formula & symmetry & theory & result \\
\hline
Ba$_2$CmIrO$_6$ & Fm$\bar{3}$m, No. 225 & r2SCAN & distance between the nearest iridium and oxygen atoms 1.97 Å; shortest Cm–O bond length 2.26 Å; distance between the nearest barium and oxygen atoms 2.99 Å \\
C$_9$H$_8$Cl$_3$NO$_2$ & P$\bar{1}$, No. 2 & r²SCAN+rVV10 & distance between the nearest carbon and chlorine atoms 1.72 Å \\
KNdS$_2$ & R$\bar{3}$m, No. 166 & r²SCAN+rVV10 & distance between the nearest neodymium and sulfur atoms 2.86 Å; distance between the nearest potassium and sulfur atoms 3.20 Å \\
Ni$_7$V$_5$ & C2/m, No. 12 & r2SCAN & closest V–V contact distance 2.45 Å; distance between the nearest vanadium and nickel atoms 2.46 Å \\
Rh$_2$YZn$_4$ & P4$_2$/mnm, No. 136 & r2SCAN & distance between the nearest rhodium and zinc atoms 2.53 Å; distance between the nearest yttrium and rhodium atoms 3.00 Å \\
Ca$_2$O$_3$Rb$_2$ & P2$_1$/c, No. 14 & r2SCAN & distance between the nearest calcium and oxygen atoms 2.21 Å; distance between the nearest rubidium and oxygen atoms 2.85 Å \\
LaRb$_3$S$_6$U$_2$ & C2/m, No. 12 & r²SCAN+rVV10 & distance between the nearest uranium and sulfur atoms 2.84 Å; distance between the nearest lanthanum and sulfur atoms 2.91 Å; distance between the nearest rubidium and sulfur atoms 3.31 Å \\
Sr4Al3Si & Pmm2 & r2SCAN & closest Al–Al contact distance 2.62 Å; distance between the nearest aluminum and silicon atoms 2.63 Å; distance between the nearest strontium and aluminum atoms 3.37 Å \\
Al$_4$Ga$_4$La$_3$ & Immm, No. 71 & r2SCAN & distance between the nearest gallium and aluminum atoms 2.49 Å; closest Ga–Ga contact distance 2.49 Å; distance between the nearest lanthanum and aluminum atoms 3.30 Å; distance between the nearest lanthanum and gallium atoms 3.31 Å \\
bismuth telluride bromide & P3m1, No. 156 & r²SCAN+rVV10 & distance between the nearest bismuth and tellurium atoms 3.02 Å; distance between the nearest bismuth and bromine atoms 3.10 Å \\
Au$_3$In$_2$Pd$_2$ & C2/m, No. 12 & r2SCAN & closest Au–Au contact distance 2.75 Å; distance between the nearest palladium and indium atoms 2.79 Å; distance between the nearest gold and indium atoms 2.80 Å \\
RbURuO6 & Imma & r2SCAN & distance between the nearest ruthenium and oxygen atoms 1.87 Å; distance between the nearest uranium and oxygen atoms 2.05 Å; distance between the nearest rubidium and oxygen atoms 3.17 Å \\
Cu$_2$Pd$_8$Zr & C2/m, No. 12 & r2SCAN & distance between the nearest palladium and copper atoms 2.64 Å; distance between the nearest zirconium and palladium atoms 2.72 Å \\
As$_2$BaRh$_4$ & P4$_2$/mnm, No. 136 & r2SCAN & distance between the nearest rhodium and arsenic atoms 2.52 Å; distance between the nearest barium and arsenic atoms 3.07 Å \\
CeOsSi & P4/nmm, No. 129 & r2SCAN & distance between the nearest osmium and silicon atoms 2.44 Å; distance between the nearest cerium and osmium atoms 3.04 Å \\
Br$_3$ClK$_4$ & Cmmm, No. 65 & r²SCAN+rVV10 & distance between the nearest potassium and chlorine atoms 3.18 Å; distance between the nearest potassium and bromine atoms 3.23 Å \\
Ga$_2$Ni$_3$Y & P$\bar{6}$2m, No. 189 & r2SCAN & distance between the nearest nickel and gallium atoms 2.35 Å; distance between the nearest yttrium and nickel atoms 2.82 Å \\
AgFO$_2$ & P2$_1$, No. 4 & r²SCAN+rVV10 & closest O–O contact distance 1.25 Å; distance between the nearest silver and fluorine atoms 2.21 Å \\
Ti$_3$NTe & Cmcm & r2SCAN & distance between the nearest titanium and nitrogen atoms 2.05 Å; distance between the nearest titanium and tellurium atoms 2.80 Å \\
FeLa$_2$O$_6$Sn & R$\bar{3}$, No. 148 & r²SCAN+U & distance between the nearest tin and oxygen atoms 2.05 Å; distance between the nearest iron and oxygen atoms 2.12 Å; distance between the nearest lanthanum and oxygen atoms 2.38 Å \\
CuGa$_2$Zn & P2$_1$/m, No. 11 & r2SCAN & distance between the nearest copper and zinc atoms 2.46 Å; distance between the nearest copper and gallium atoms 2.50 Å \\
Ir$_4$MgNb$_3$ & P4/mmm, No. 123 & r2SCAN & distance between the nearest niobium and iridium atoms 2.71 Å; distance between the nearest magnesium and iridium atoms 2.74 Å \\
Gd$_2$PoS$_2$ & P$\bar{3}$m1, No. 164 & r²SCAN+rVV10 & distance between the nearest gadolinium and sulfur atoms 2.72 Å; distance between the nearest gadolinium and polonium atoms 3.37 Å \\
C$_3$H$_8$N$_2$S$_2$ & P2$_1$/c, No. 14 & r²SCAN+rVV10 & distance between the nearest hydrogen and nitrogen atoms 1.02 Å; distance between the nearest carbon and hydrogen atoms 1.09 Å; distance between the nearest carbon and nitrogen atoms 1.34 Å; distance between the nearest carbon and sulfur atoms 1.71 Å \\
As$_2$InSc$_6$Te$_3$ & C2/m, No. 12 & r2SCAN & distance between the nearest scandium and arsenic atoms 2.70 Å; distance between the nearest scandium and indium atoms 2.86 Å; distance between the nearest scandium and tellurium atoms 2.90 Å \\
MnNiCuZn & F-43m & r2SCAN & distance between the nearest manganese and copper atoms 2.52 Å; distance between the nearest manganese and nickel atoms 2.52 Å; distance between the nearest nickel and zinc atoms 2.52 Å \\
NiPt2 & Pnma & r2SCAN & distance between the nearest nickel and platinum atoms 2.61 Å \\
Br$_4$MgSr & P2/m, No. 10 & r²SCAN+rVV10 & distance between the nearest magnesium and bromine atoms 2.70 Å; distance between the nearest strontium and bromine atoms 3.01 Å \\
Ce$_2$Cs$_2$PuS$_6$ & C2/m, No. 12 & r²SCAN+rVV10 & distance between the nearest plutonium and sulfur atoms 2.78 Å; distance between the nearest cerium and sulfur atoms 2.79 Å; distance between the nearest cesium and sulfur atoms 3.53 Å \\
La4Cu2ZnMoO12 & C2/m & r²SCAN+U & distance between the nearest molybdenum and oxygen atoms 1.80 Å; distance between the nearest zinc and oxygen atoms 1.83 Å; distance between the nearest copper and oxygen atoms 1.84 Å; distance between the nearest lanthanum and oxygen atoms 2.40 Å \\
F$_{11}$KPu$_2$ & Ibam, No. 72 & r²SCAN+U & distance between the nearest plutonium and fluorine atoms 2.03 Å; distance between the nearest potassium and fluorine atoms 2.73 Å \\
Pd$_2$Sc$_3$Zn & P4/mmm, No. 123 & r2SCAN & distance between the nearest scandium and palladium atoms 2.85 Å; distance between the nearest scandium and zinc atoms 2.88 Å \\